optB86b-vdW gives a (100)-oriented surface of WGe₂ in No. 139 (thickness t = 8.4 Å) (remark: doubtful: it includes the strain energy of another functional's geometry) a surface energy of 2.15 J/m².